compound & symmetry & system & functional & result \\
\hline
Ni2AgCu5 & Pmm2 & (110) surface, 10.4 Å film & HSE06 hybrid DFT & calculated band gap 0.00 eV \\
monoclinic ScBi3Se6 & P21/m & (010) face, thickness t = 6.0 Å & DFT-LDA & ionization potential 5.24 eV \\